{"formula": "PbRbCsBrI₅", "sg": "Imm2", "xc": "r2SCAN meta-GGA", "remark": "doubtful", "near-Fermi-level density of states (DOS, window half-width ≈ 0.2 eV) [states/eV per atom]": 0.259}